At the r2SCAN ΔSCF on r2SCAN+rVV10 geometries level, an O atom (bonded to C, and to Ru of the surface; one of 2 alike) of intact adsorbed CO2 on pristine ruthenium (0001) substrate (adsorbed at a surface density of 0.99 × 10¹⁴ per cm²) (remark: not checked against measurements) shows a core-level O 1s binding-energy shift (relative to O bonded to C in gaseous CO2, after adding the adsorbate-free surface's work function) of -6.16 eV, an initial-state part of the O 1s shift (relative to O bonded to C in gaseous CO2, after adding the adsorbate-free surface's work function) of -1.19 eV and a final-state (screening) part of the O 1s shift (relative to O bonded to C in gaseous CO2, after adding the adsorbate-free surface's work function) of -4.97 eV.

According to r2SCAN+rVV10, the reaction Si-O + HCl → Si-Cl + H-O of one molecule with one Si-O bond in organosilicate glass (SiCOH) with 25% of its bridges as Si-CH$_2$-Si (Si$_{32}$C$_{16}$O$_{48}$H$_{32}$ model) (at one Si–O–Si linkage of 134°, 1.63 Å breaking bond selected for a low-energy saddle point, target Si bonded to 2 O and 2 C, leaving O to 2 Si) (remark: the glass is a bond-switching model; the attacked bond doesn't fully break) has a calculated gap of the cell at Γ (at the transition state) of 5.00 eV and a calculated gap of the cell at Γ (in the product) of 5.26 eV.

At the HSE06 + one-dimensional multiphonon theory level, a phosphorus atom occupying a silicon lattice site in quartz (SiO$_2$) (P3$_2$21) (total magnetization (μB): 1 for q = 0, 0 for q = -1, metastable minimum for q = -1) (remark: one charge is never the lowest (negative U); from an extrapolated curve; such values missed their lab check badly, and real capture can be far faster) shows a direct multiphonon capture cross-section at 300 K (electron capture at charge 0) of 6.8e-14 cm², a direct multiphonon capture cross-section at 150 K (electron capture at charge 0) of 1e-13 cm², a direct multiphonon capture cross-section at 450 K (electron capture at charge 0) of 5e-14 cm², a direct multiphonon capture coefficient at 300 K (electron capture at charge 0) of 1.1e-06 cm³/s and an activation energy of the capture cross-section near 300 K (electron capture at charge 0) of -0.02 eV.

At the optB88-vdW//rev-vdW-DF2 level, H transfer to the surface, BHOC(CH$_3$)(CHC(CH$_3$)(O))* → BOC(CH$_3$)(CHC(CH$_3$)(O))* + H*, on Ni(111) (remark: not checked against measurements) shows a reaction energy (each species adsorbed separately) of -0.11 eV.

At the RPBE on r2SCAN geometries level, Mg at an Ta site in a-Ta$_2$N (avg. over sites) (remark: not checked against measurements; a learned potential made the glass; only 2 sites gave a value; sites were chosen for an easy hop of the host's atom) shows a barrier to hop into a neighbouring Ta vacancy of 0.36 eV and an activation energy of the vacancy hop relative to Ta's own (barrier difference less binding) of -0.63 eV.

At the scalar-relativistic MP2 level, a pair of neutral Si and Cr atoms in vacuum (lowest potential curve found, separated-atom asymptote set to zero) (remark: not checked against measurements) shows an interaction energy (1.8 Å apart) of 1.051 eV and an interaction energy (2 Å apart) of -0.266 eV.

At the DFT-PBEsol level, diffusion of the $\mathrm{Ga_{C}}$-$\mathrm{V_{C}}$ complex in cubic diamond (C) (path: the lowest for long-range travel, charge -2) (remark: depends on the cell's size) shows a migration barrier of 7.90 eV.

At the RPBE//r2SCAN+rVV10 level, the etch reaction YF3(s) + 3 HCl(g) → YCl3(g) + 3 HF(g) of bulk YF3 (Pnma) (remark: only r2SCAN+rVV10 has a lab check's verdict) shows an overall reaction energy per atom removed of 2.89 eV.

According to ωB97X-D3(BJ), the gas-phase oxidative addition Rh(C2H4)Cp + HCl → RhH(C2H4)CpCl has a Hirshfeld charge on the Rh in the product of 0.37 e.

At the DFT-PBEsol level, Y-doped wurtzite GaN with Y on 8.33% of cation sites (single-domain (0001) epitaxial film, -2% biaxial strain, alloy modeled by one Ga$_{44}$Y$_4$N$_{48}$ SQS) (remark: not checked against measurements) shows a piezoelectric constant e33 of 0.74 C/m², a piezoelectric constant e31 of -0.65 C/m², a piezoelectric constant e15 of -0.43 C/m² and a piezoelectric constant e31,f of a clamped film of -0.89 C/m².

According to rev-vdW-DF2//r2SCAN+rVV10, bis(ethylcyclopentadienyl)ruthenium adsorbed on a full inhibitor layer of (dimethylamino)trimethylsilane (bound by SiMe3(NMe2) + H* → SiC3H9* + C2H7N; 2.7 per nm²), less one molecule per cell, on amorphous Al2O3 with 7.2 OH per nm² (1.11 nm² cell) (remark: not checked against measurements; one patch of a glass that a learned potential made; the slab has a lower form) has a molecular adsorption energy (negative if bound) of -0.84 eV.

According to DFT (r2SCAN), an O atom (bonded to 3 In and 1 Zn; 3.76 Å from the defect) at an O vacancy holding one H (charge -1; as H on metal; the missing O was bonded to 1 In, 1 Ga and 1 Zn; nearest metals Ga at 1.8 Å, Zn at 2.1 Å, In at 2.3 Å, Zn at 2.9 Å and Zn at 3.2 Å) in a-InGaZnO$_4$ at a low density of 5.24 g/cm³ (remark: such values missed their lab check; a learned potential made the glass; it may ionize in a larger cell; metals trap two of the electrons, and in HSE06 such forms are almost never as stable as charge +1) has a quadrupole coupling C_Q of ¹⁷O of 3.84 MHz and a field-gradient asymmetry η of 0.32.

According to harmonic transition-state theory on rev-vdW-DF2, the reaction (Cp)* → cyclo[CCHCHCHCH]* + H* on Si-terminated PtSi(011) (axes b < a < c) (remark: this method missed its lab check on barriers; no saddle, as the path falls straight to the products) has a log10 of the forward rate constant in s⁻¹ (200 °C) of 0.4, a log10 of the forward rate constant in s⁻¹ (300 °C) of 2.7, a log10 of the forward rate constant in s⁻¹ (400 °C) of 4.4 and a log10 of the backward rate constant in s⁻¹ (300 °C, per site at unit coverages) of 0.5.

According to HSE06 on r2SCAN geometries, an O atom (bonded to 2 In, 1 Ga and 1 Zn; 2.89 Å from the defect) at an O vacancy holding two H (charge +2; as one H on metal and a hydroxyl; the missing O was bonded to 3 In and 1 Ga; nearest metals Ga at 1.8 Å, In at 2.3 Å, In at 2.5 Å, In at 2.5 Å and Ga at 3.6 Å) in amorphous In-Ga-Zn oxide (In:Ga:Zn = 2:1:2) (remark: such values missed their lab check; a learned potential made the glass) has a quadrupole coupling C_Q of ¹⁷O of 3.08 MHz.

At the HSE06//r2SCAN+rVV10 level, the removal of one surface atom as H2O(g) on fluorinated (110) surface of rutile SnO$_2$ bearing 4.7 terminal and 4.7 bridging F atoms per nm², following uptake of 1.6 HF molecules per nm² (A = 1.29 nm² per surface cell) (remark: not checked against measurements; an upper bound; sensitive to the slab's thickness) shows a removal energy (at the easiest site found, with any ligands taken from the surface) of 4.08 eV.

At the DFT (r2SCAN) level, an O atom (bonded to 4 In; 2.66 Å from the defect) at an O vacancy holding one H (charge +1; as H on metal; the missing O was bonded to 3 In; nearest metals In at 2.0 Å, In at 2.1 Å, In at 2.2 Å, In at 3.7 Å and In at 3.7 Å) in indium gallium oxide (amorphous, 3 In per 1 Ga) (remark: not checked against measurements; a learned potential made the glass; without the cell's charged background, about 0.2 eV higher per unit of positive charge; with the core hole its sign may differ) shows an initial-state O 1s binding-energy shift (relative to its element's mean in the defect-free film) of 0.57 eV and an initial-state O 1s binding-energy shift (relative to the same atom without the defect) of 0.36 eV.